Simulation summary

With SevenNet-l3i5 (machine-learned potential), we obtain for Mg2ZrTiPt4Bi4 (I-4) (remark: without LO-TO splitting) a top optical phonon of 200 cm⁻¹. Calculations on α-Li6UO6 with GGA-PBEsol (remark: without LO-TO splitting) yield a top optical phonon of 708 cm⁻¹. Calculations on V2Re2Mo3 (C2/m) with PET-MAD-S 1.6 (machine-learned potential) (remark: without LO-TO splitting) yield a top optical phonon of 241 cm⁻¹. With GGA-PBEsol, we obtain for sodium iron phosphide (NaFeP) (P4/nmm, no. 129) (remark: without LO-TO splitting) a top optical phonon of 412 cm⁻¹. With GGA-PBEsol, we obtain for intermetallic ScAuCd (P4/mmm, no. 123) (remark: without LO-TO splitting) a top optical phonon of 246 cm⁻¹. Calculations on intermetallic FePdNi6 (P4/mmm, no. 123) with PET-OMat-S (machine-learned potential) (remark: without LO-TO splitting) yield a top optical phonon of 273 cm⁻¹. With r2SCAN+D3(BJ), we obtain for C2N2S3 (Pnma, no. 62) (on the lattice of C2N2Se3) (remark: without LO-TO splitting) a top optical phonon of 2199 cm⁻¹. Calculations on Ru2PO5 (I41/amd) with CHGNet 0.3.0 (machine-learned potential) (remark: without LO-TO splitting) yield a top optical phonon of 895 cm⁻¹. Calculations on strontium manganese oxide (Sr3MnO) (Pm-3m, no. 221) with vdW-DF2 (remark: without LO-TO splitting) yield a top optical phonon of 211 cm⁻¹. Calculations on LaKSeTe (R3m, no. 160) with GGA-PBEsol (remark: without LO-TO splitting) yield a top optical phonon of 158 cm⁻¹. With SevenNet-l3i5 (machine-learned potential), we obtain for Au3AsSe3 (R3c) (remark: without LO-TO splitting) a top optical phonon of 236 cm⁻¹. With MACE-MPA-0 (machine-learned potential), we obtain for intermetallic FeRh4ZnSn2 (P4/mmm, no. 123) (remark: not the ground state; without LO-TO splitting) a top optical phonon of 209 cm⁻¹. Calculations on intermetallic Sc4Ni3In (R-3m, no. 166) with GGA-PBEsol (remark: without LO-TO splitting) yield a top optical phonon of 254 cm⁻¹. Calculations on palladium nickel copper antimonide (PdNiCuSb) (Pmmm, no. 47) with SevenNet-0 (machine-learned potential) (remark: without LO-TO splitting) yield a top optical phonon of 181 cm⁻¹. Calculations on ZrPdGa (P63/mmc) with PET-OMat-S (machine-learned potential) (remark: without LO-TO splitting) yield a top optical phonon of 240 cm⁻¹. Calculations on aluminum gallium selenide (AlGaSe2) (Cm, no. 8) with PET-OMAD-S+D3(BJ) (machine-learned potential) (remark: without LO-TO splitting) yield a top optical phonon of 396 cm⁻¹. Calculations on intermetallic CoCu (Pm-3m, no. 221) with PET-OMat-S (machine-learned potential) (remark: without LO-TO splitting) yield a top optical phonon of 266 cm⁻¹. Calculations on intermetallic RhCo6Al (P-6m2, no. 187) with PET-OMat-S (machine-learned potential) (remark: without LO-TO splitting) yield a top optical phonon of 331 cm⁻¹. Calculations on intermetallic Co2CuAl (P4/mmm, no. 123) with r²SCAN (remark: doubtful; without LO-TO splitting) yield a top optical phonon of 357 cm⁻¹. With PET-OMat-S (machine-learned potential), we obtain for NbW2Ge2Si4 (Fmm2, no. 42) (remark: without LO-TO splitting) a top optical phonon of 375 cm⁻¹. With GGA-PBEsol, we obtain for InB6As7 (R3) (remark: without LO-TO splitting) a top optical phonon of 657 cm⁻¹. With PET-MAD-S 1.6 (machine-learned potential), we obtain for intermetallic Y2AuCd (Fm-3m, no. 225) (remark: without LO-TO splitting) a top optical phonon of 153 cm⁻¹. With r2SCAN+D3(BJ), we obtain for C10H4Cl4N2O2 (C2/c, no. 15) (at 4.5 GPa) (remark: without LO-TO splitting) a top optical phonon of 3232 cm⁻¹. Calculations on LiAg2SbSe4 (P-42m, no. 111) with GGA-PBEsol (remark: without LO-TO splitting) yield a top optical phonon of 351 cm⁻¹. Calculations on gallium aluminum arsenide (GaAl5As6) (Pmm2, no. 25) (-1.2% biaxial strain in the (001) plane) with GGA-PBEsol (remark: without LO-TO splitting) yield a top optical phonon of 385 cm⁻¹. With MACE-MPA-0 (machine-learned potential), we obtain for intermetallic ScMn3Pt12 (P4/mmm, no. 123) (remark: without LO-TO splitting) a top optical phonon of 238 cm⁻¹. Calculations on RhSi4O10 (P4/ncc, no. 130) with rVV10 (remark: without LO-TO splitting) yield a top optical phonon of 1216 cm⁻¹. With r²SCAN, we obtain for intermetallic Co7Pb (I4/mmm, no. 139) (remark: doubtful; without LO-TO splitting) a top optical phonon of 259 cm⁻¹. With PET-OMAD-S (machine-learned potential), we obtain for Al4BAs5 (I-4m2, no. 119) (remark: without LO-TO splitting) a top optical phonon of 564 cm⁻¹. Calculations on intermetallic TiTa2Nb6 (P-31m, no. 162) with SevenNet-0 (machine-learned potential) (remark: without LO-TO splitting) yield a top optical phonon of 147 cm⁻¹. Calculations on intermetallic NiAl5 (P-3m1, no. 164) with MACE-MPA-0 (machine-learned potential) (remark: without LO-TO splitting) yield a top optical phonon of 302 cm⁻¹. With GGA-PBEsol, we obtain for BaSrTe2O8 (P-3m1, no. 164) (remark: without LO-TO splitting) a top optical phonon of 823 cm⁻¹.